DFT results

Task: estimate the r²SCAN shifted to the HSE06 gap result for HgCd4F10 (space group R-3m, #166).
Answer: refractive index at long wavelengths 1.63, electronic permittivity 2.65, refractive index at 589 nm 1.65, birefringence at long wavelengths 0.001, birefringence at 589 nm 0.001 and Abbe number 51

Q: What does DFT (r2SCAN) give for MnPd2Te2 (space group Ibam, #72)?
A: The nearest neighbours (Mn–Pd) is 2.76 Å and the nearest neighbours (Mn–Te) is 2.78 Å.

Q: What does DFT (r2SCAN) give for RuZn3 (space group I4/mmm, #139)?
A: The electrons per atom (filled shells, Ru 4d) is 8.0, the band centre from the Fermi level (filled shells, Ru 4d) is -1.87 eV, the electrons per atom (filled shells, Zn 3d) is 10 and the band centre from the Fermi level (filled shells, Zn 3d) is -7.23 eV.

Q: What does r²SCAN+rVV10 give for Cs2MgZnP2 (space group Ibam, #72)?
A: The nearest neighbours (Zn–P) is 2.53 Å, the nearest neighbours (Mg–P) is 2.61 Å and the nearest neighbours (Cs–P) is 3.41 Å.